Simulation summary

Formula; Case; Functional; Remark; Result
amorphous indium zinc oxide with an atomic In:Zn ratio of 1:1; O atom (bonded to 2 In and 2 Zn at 2.03 to 2.21 Å), quenched sample no. 7, free of defects; r2SCAN with semicore states; "such values missed their lab check; a learned potential made the glass"; ¹⁷O quadrupole coupling constant (C_Q) -3.63 MHz
amorphous indium gallium oxide with an atomic In:Ga ratio of 3:1; O atom (bonded to 3 In and 1 Ga at 1.87 to 2.36 Å), quenched sample no. 8, free of defects; LAK on r2SCAN geometries; "such values missed their lab check; a learned potential made the glass; the sign means little, as η is near 1"; ¹⁷O quadrupole coupling constant (C_Q) -1.75 MHz
amorphous indium gallium oxide with an atomic In:Ga ratio of 1:5; "O atom (bonded to 3 Ga; 3.02 Å from the defect) at interstitial H (charge -1; as H on metal; nearest metals Ga at 1.5 Å, In at 2.3 Å, Ga at 2.3 Å, Ga at 3.5 Å and Ga at 3.5 Å)"; DFT (r2SCAN); "such values missed their lab check; a learned potential made the glass; usually not the lowest form at this charge; includes a lasting rearrangement of the glass"; "¹⁷O quadrupole coupling constant (C_Q) 5.23 MHz; asymmetry parameter η of the electric field gradient tensor 0.49"
amorphous indium gallium oxide with an atomic In:Ga ratio of 2:1; "O atom (bonded to 2 In and 2 Ga; 2.52 Å from the defect) at interstitial H (charge -1; as H on metal; nearest metals Ga at 1.7 Å, In at 1.9 Å, In at 2.9 Å, In at 3.2 Å and Ga at 3.6 Å)"; LAK on r2SCAN geometries; "such values missed their lab check; a learned potential made the glass; usually not the lowest form at this charge"; ¹⁷O quadrupole coupling constant (C_Q) -2.16 MHz
amorphous mixed oxide of indium, gallium and zinc in the atomic proportions 1:1:2; O atom (bonded to 3 In and 1 Zn at 1.95 to 2.29 Å), quenched sample no. 7, free of defects; r2SCAN with semicore states; "such values missed their lab check; a learned potential made the glass"; ¹⁷O quadrupole coupling constant (C_Q) 1.95 MHz
amorphous indium zinc oxide with an atomic In:Zn ratio of 1:2; "O atom (neighbours Zn at 1.95 Å (which has 4 O), In at 2.08 Å (4 O), In at 2.19 Å (5 O), Zn at 2.29 Å (5 O); 2.65 Å from the defect) at an O vacancy holding one H (charge -1; as H on metal; the missing O was bonded to 3 In and 2 Zn; nearest metals In at 1.8 Å, Zn at 2.1 Å, In at 2.3 Å, In at 2.8 Å and Zn at 2.9 Å)"; HSE06 on r2SCAN geometries; "such values missed their lab check; a learned potential made the glass; it may ionize in a larger cell; metals trap two of the electrons, and in HSE06 such forms are almost never as stable as charge +1"; "¹⁷O quadrupole coupling constant (C_Q) 4.73 MHz; asymmetry parameter η of the electric field gradient tensor 0.14"
amorphous In-Zn oxide (In:Zn = 1:5); "O atom (bonded to 4 Zn; 3.70 Å from the defect) at an O vacancy (charge 0; the missing O was bonded to 1 In and 3 Zn; nearest metals Zn at 1.5 Å, Zn at 2.0 Å, Zn at 2.4 Å, In at 2.5 Å and Zn at 3.1 Å)"; HSE06 on r2SCAN geometries; "such values missed their lab check; a learned potential made the glass"; ¹⁷O quadrupole coupling constant (C_Q) -2.59 MHz
amorphous gallium zinc oxide with an atomic Ga:Zn ratio of 2:1; O atom (bonded to 2 Ga and 1 Zn at 1.81 to 2.01 Å), quenched sample no. 5, free of defects; r2SCAN with semicore states; "such values missed their lab check; a learned potential made the glass"; ¹⁷O quadrupole coupling constant (C_Q) 5.40 MHz